Calculated properties

Calculations on Pt5Ru2Al7 [Cmmm] with PET-OMat-S (machine-learned potential) yield a formation energy from the elements of -0.91 eV atom⁻¹.

Calculations on WNb2S6 [P-6m2] with LDA (remark: doubtful: it includes the strain energy of another functional's geometry) yield a formation energy from the elements of -1.15 eV atom⁻¹.

With PBEsol, we obtain for Zr4WMn5 [P4/mmm] (on the lattice of Ti4WMn5) an elastic modulus C13 of 221.2 GPa, an elastic modulus C33 of 533.0 GPa, an elastic modulus C44 of 72.97 GPa, a Poisson's ratio (Hill) of 0.359, a polycrystalline longitudinal elastic wave velocity vl of 6.596 km/s and a vt (polycrystal) of 3.095 km/s.

With PBEsol, we obtain for K2SrCdSb2 [P-4m2] (remark: doubtful) a hole effective mass (harmonic mean over directions) of 0.322 m₀.

With PBEsol, we obtain for MgHg3Se3Te [Amm2] an atomic volume of 29.7 Å³ per atom.

With PET-OMat-S (machine-learned potential), we obtain for Mo5W4 [P-3m1] a formation energy from the elements of -0.01 eV atom⁻¹.

With DD-r2SCANH, we obtain for C2I4O2Pt2 [C2/c] (at a pressure of 4 GPa) a calculated lowest direct bandgap of 2.472 eV.

With LDA, we obtain for Hf5Te4 [I4/m] an electronic DOS in a window of about ±0.2 eV centered on the Fermi energy of 0.561 states/eV per atom.

Calculations on Mg4AuCu2Ga [R-3m] with vdW-DF yield a calculated energy band gap of 0.00 eV.

Calculations on CoCu2Al4 [R-3m] with HISS yield a calculated energy band gap of 0.00 eV.

Calculations on WRu4Ag3 [I4/mmm] with optB88-vdW (remark: doubtful: it includes the strain energy of another functional's geometry) yield a formation energy from the elements of 0.51 eV atom⁻¹.

With PET-OMat-S (machine-learned potential), we obtain for Pt3Ni2CuAl6 [Cmmm] a lowest zone-center optical phonon frequency (negative if imaginary) of 73.29 cm^-1.

Calculations on D019 Ti3In [P63/mmc] (-1% biaxial strain in the (0001) plane) with PBEsol yield an atomic volume of 17.2 Å³ per atom.

With SOGGA11, we obtain for Hf2GaC [R3m] a formation energy from the elements of -0.93 eV atom⁻¹.

Calculations on LiZrIrSi [F-43m] with LDA yield a calculated lowest direct bandgap of 2.014 eV.

With LDA, we obtain for Hf2Ni3Si4 [P-3m1] (remark: doubtful: it includes the strain energy of another functional's geometry) a formation energy from the elements of -0.47 eV atom⁻¹.